DFT results

Q: What does PBE give for hcp Zr (-1.5% biaxial strain in the (10-10) plane)?
A: The lowest optical phonon at the zone centre (negative if imaginary) is 73.14 cm⁻¹.